We ran r²SCAN on Co3Sn2Ge2 [Immm] and found that its cell volume per atom is 15 Å^3/atom. When ZnGe2O5 [C2/c] is calculated with GGA-PBEsol, the conduction-band effective mass is 0.26 m0. When In5GaAs4Sb2 [C222, #21] is calculated with r²SCAN, the E_form is -0.3 eV per atom. We ran r²SCAN on Zn2Si [Fm-3m, #225] and found that its lattice parameter a is 5.839 angstrom, its mass per unit volume is 5.299 g/cm³, its average nearest-neighbor distance is 2.529 angstrom, its minimum first-shell coordination distance d_min of Zn is 2.529 angstrom and its distance from zinc to the furthest atom in its first coordination sphere is 2.529 angstrom.